Calculations on AuZrMg [P4/nmm] with EAM (force field) (remark: without LO-TO splitting) yield a maximum zone-center phonon frequency (no LO-TO splitting) of 257 cm-1.
Calculations on NiPtFe₆ [Fm3̄m] with DFT (r2SCAN) yield a N(E) within ~0.2 eV of E_F of 0.979 states/eV per atom, a spin polarisation near the Fermi level of -74.66 % and a largest on-site spin moment of 2.876 Bohr magnetons.
With DFT-PBEsol, we obtain for ZnNi₈ [I4/mmm] (uniaxially strained by -1% along [110]) a magnetic moment per atom of 0.40 μB/atom.
Calculations on Sc₆TeO₁₂ [R3̄] (at 8 GPa) with GW (G₀W₀@PBE) yield a computed E_gap of 6.06 eV.
With HISS, we obtain for Ni₄Ru₅Nb₃ [Pmmm] ((100) in-plane biaxial strain of -2%) a computed E_gap of 0.00 eV.
With rVV10, we obtain for CBr₂O₄ [Pna2₁] (remark: doubtful) a reciprocal of the direction-averaged inverse hole effective mass of 3.261 m_0.
Calculations on C₆H₁₁NO₂ [Pna2₁] with r2SCAN+D3(BJ) yield a CBM effective mass of 1.84 m_0.
Calculations on SnCoAg₂S₄ [I4̄] ((001) in-plane biaxial strain of +0.5%) with HSEsol yield a magnetic moment per atom of 0.00 μB/atom.